Formula; Space group; System; Method; Remark; Result
trigonal Ga2SrTbZn2; P-3m1; -; HISS; -; "electronic density of states near the Fermi level (within about 0.2 eV) 0.294 states/eV per atom; DOS spin polarization near EF -0.93 %; highest spin magnetic moment among all atomic sites 6.081 μ_B"
rhombohedral AsHgSbSn; R3m; -; optB88-vdW; -; electronic density of states near the Fermi level (within about 0.2 eV) 0.136 states/eV per atom
monoclinic AuGeTe4; C2/m; +2.4% biaxial strain in the (010) plane; HSE06; -; "electronic density of states near the Fermi level (within about 0.2 eV) 0.355 states/eV per atom; average in-plane stress (tensile positive) 0.947 GPa"
cubic ordered W0.625Mo0.375; Im-3m; -; r2SCAN-L; doubtful; electronic density of states near the Fermi level (within about 0.2 eV) 0.476 states/eV per atom
monoclinic Al2As3B2Sb; Cm; -; GGA-PBEsol; -; electronic density of states near the Fermi level (within about 0.2 eV) 0.111 states/eV per atom
tetragonal CuPtSn2Sr; I-4m2; -; HSE06; -; electronic density of states near the Fermi level (within about 0.2 eV) 0.385 states/eV per atom
CGeV2 MAX phase; -; +2.25% shear strain between [1-100] and [11-20]; MS-PBEl; -; electronic density of states near the Fermi level (within about 0.2 eV) 0.587 states/eV per atom
cubic O3PbTa; Pm-3m; -; TPSS; -; electronic density of states near the Fermi level (within about 0.2 eV) 0.424 states/eV per atom